First-principles data

compound  symmetry  functional  result
Lu2 O7 Zr2  C2/m, monoclinic  r2SCAN with spin–orbit coupling  valence spin splitting 0.00 meV; valence spin splitting coefficient α 0.00 eV Å; conduction spin splitting 0.00 meV; conduction spin splitting coefficient α 0.00 eV Å
Nb1 O5 Ta1  P2$_{1}$/c, monoclinic  r2SCAN with spin–orbit coupling  valence spin splitting 0.00 meV; valence spin splitting coefficient α 0.00 eV Å; conduction spin splitting 0.00 meV; conduction spin splitting coefficient α 0.00 eV Å
C$_{26}$H$_{26}$N$_{2}$O$_{3}$S  P1, triclinic  r2SCAN with spin–orbit coupling  valence spin splitting 0.00 meV; conduction spin splitting 0.00 meV
Sc3GaS6  Cmc21  r2SCAN with spin–orbit coupling  valence spin splitting 0.00 meV; conduction spin splitting 0.00 meV
LiBS3  Pnma  r2SCAN with spin–orbit coupling  valence spin splitting 0.00 meV; valence spin splitting coefficient α 0.00 eV Å; conduction spin splitting 0.00 meV; conduction spin splitting coefficient α 0.00 eV Å
NaGaP2Se6  P-31c  r2SCAN with spin–orbit coupling  valence spin splitting 0.00 meV; valence spin splitting coefficient α 0.00 eV Å; conduction spin splitting 0.00 meV; conduction spin splitting coefficient α 0.00 eV Å
AgMg4(AsO4)3  I-42d  r2SCAN with spin–orbit coupling  valence spin splitting 5 meV; conduction spin splitting 0.00 meV
B1 H4 Na1 O4  P2$_{1}$/c, monoclinic  r2SCAN with spin–orbit coupling  valence spin splitting 0.00 meV; valence spin splitting coefficient α 0.00 eV Å; conduction spin splitting 0.00 meV; conduction spin splitting coefficient α 0.00 eV Å
PaNpO6  I4/mmm  r2SCAN with spin–orbit coupling  valence spin splitting 0.00 meV; valence spin splitting coefficient α 0.00 eV Å; conduction spin splitting 0.00 meV; conduction spin splitting coefficient α 0.00 eV Å
Br8 K1 Sc1 Sn2  P2/m, monoclinic  r2SCAN with spin–orbit coupling  valence spin splitting 0.00 meV; valence spin splitting coefficient α 0.00 eV Å; conduction spin splitting 0.00 meV; conduction spin splitting coefficient α 0.00 eV Å
gamma-InSe  -  r2SCAN with spin–orbit coupling  valence spin splitting 1 meV; valence spin splitting coefficient α 0.06 eV Å; conduction spin splitting 0.00 meV
Fr3BrF2  Immm  r2SCAN with spin–orbit coupling  valence spin splitting 0.00 meV; valence spin splitting coefficient α 0.00 eV Å; conduction spin splitting 0.00 meV; conduction spin splitting coefficient α 0.00 eV Å
KNaZrCl6  P-31c  r2SCAN with spin–orbit coupling  valence spin splitting 0.00 meV; valence spin splitting coefficient α 0.00 eV Å; conduction spin splitting 0.00 meV; conduction spin splitting coefficient α 0.00 eV Å
As1 O4 Tl3  P6$_{3}$, hexagonal  r2SCAN with spin–orbit coupling  valence spin splitting 14 meV; conduction spin splitting 0.00 meV; conduction spin splitting coefficient α 0.09 eV Å
YCuSnTeSe2  Cmcm  r2SCAN with spin–orbit coupling  valence spin splitting 0.00 meV; valence spin splitting coefficient α 0.00 eV Å; conduction spin splitting 0.00 meV; conduction spin splitting coefficient α 0.00 eV Å
As3 Ir1 O9  P$\bar{1}$, triclinic  r2SCAN with spin–orbit coupling  valence spin splitting 0.00 meV; valence spin splitting coefficient α 0.00 eV Å; conduction spin splitting 0.00 meV; conduction spin splitting coefficient α 0.00 eV Å
Cu1 Hf1 Rb1 Se3  P2$_{1}$/m, monoclinic  r2SCAN with spin–orbit coupling  valence spin splitting 0.00 meV; valence spin splitting coefficient α 0.00 eV Å; conduction spin splitting 0.00 meV; conduction spin splitting coefficient α 0.00 eV Å
SrBiGaO4  Cmcm  r2SCAN with spin–orbit coupling  valence spin splitting 0.00 meV; valence spin splitting coefficient α 0.00 eV Å; conduction spin splitting 0.00 meV; conduction spin splitting coefficient α 0.00 eV Å
Ge4 Te9  Pca2$_{1}$, orthorhombic  r2SCAN with spin–orbit coupling  valence spin splitting 26 meV; valence spin splitting coefficient α 0.41 eV Å; conduction spin splitting 86 meV; conduction spin splitting coefficient α 0.49 eV Å
Bi2 S4 Sn1  Pnma, orthorhombic  r2SCAN with spin–orbit coupling  valence spin splitting 0.00 meV; valence spin splitting coefficient α 0.00 eV Å; conduction spin splitting 0.00 meV; conduction spin splitting coefficient α 0.00 eV Å
Ag1 O6 Ta1 W1  P$\bar{3}$1c, trigonal  r2SCAN with spin–orbit coupling  valence spin splitting 0.00 meV; valence spin splitting coefficient α 0.00 eV Å; conduction spin splitting 0.00 meV; conduction spin splitting coefficient α 0.00 eV Å
Al1 Sc1 Se3  Ama2, orthorhombic  r2SCAN with spin–orbit coupling  valence spin splitting 0.00 meV; valence spin splitting coefficient α 0.06 eV Å; conduction spin splitting 0.00 meV
Cs1 Ge1 La1 Se4  P2$_{1}$, monoclinic  r2SCAN with spin–orbit coupling  valence spin splitting 14 meV; valence spin splitting coefficient α 0.20 eV Å; conduction spin splitting 0.00 meV
Cs2 F5 O1 Ti1 Tl1  I4mm, tetragonal  r2SCAN with spin–orbit coupling  valence spin splitting 0.00 meV; conduction spin splitting 9 meV
pyrite-type PtP$_{2}$  Pa$\bar{3}$, cubic  r2SCAN with spin–orbit coupling  valence spin splitting 0.00 meV; valence spin splitting coefficient α 0.00 eV Å; conduction spin splitting 0.00 meV; conduction spin splitting coefficient α 0.00 eV Å
MgAu2HF11  P21/c  r2SCAN with spin–orbit coupling  valence spin splitting 0.00 meV; valence spin splitting coefficient α 0.00 eV Å; conduction spin splitting 0.00 meV; conduction spin splitting coefficient α 0.00 eV Å
C$_{8}$H$_{26}$Br$_{6}$O$_{4}$S$_{4}$Te  P$\bar{1}$, triclinic  r2SCAN with spin–orbit coupling  valence spin splitting 0.00 meV; valence spin splitting coefficient α 0.00 eV Å; conduction split off energy 0.52 eV; conduction spin splitting 0.00 meV; conduction spin splitting coefficient α 0.00 eV Å
Ca1 Ce2 Cs2 S6  C2/m, monoclinic  r2SCAN with spin–orbit coupling  valence spin splitting 0.00 meV; valence spin splitting coefficient α 0.00 eV Å; conduction spin splitting 0.00 meV; conduction spin splitting coefficient α 0.00 eV Å
monoclinic C17H15CdNO6  C2/c, monoclinic  r2SCAN with spin–orbit coupling  valence spin splitting 0.00 meV; valence spin splitting coefficient α 0.00 eV Å; conduction spin splitting 0.00 meV; conduction spin splitting coefficient α 0.00 eV Å
Sr2YTaO6  P21/c  r2SCAN with spin–orbit coupling  valence spin splitting 0.00 meV; valence spin splitting coefficient α 0.00 eV Å; conduction spin splitting 0.00 meV; conduction spin splitting coefficient α 0.00 eV Å
Al1 O8 Sr4 Ta1  Cmmm, orthorhombic  r2SCAN with spin–orbit coupling  valence spin splitting 0.00 meV; valence spin splitting coefficient α 0.00 eV Å; conduction spin splitting 0.00 meV; conduction spin splitting coefficient α 0.00 eV Å
Ag1 Nb13 O33  C2, monoclinic  r2SCAN with spin–orbit coupling  valence spin splitting 0.00 meV; conduction spin splitting 0.00 meV